ZrCuGe (Pnma, no. 62) was studied in r2SCAN, where its resistivity at 300 K (a) equals 23 μΩ cm, its resistivity at 300 K (b) equals 48 μΩ cm and its resistivity at 300 K (c) equals 42 μΩ cm.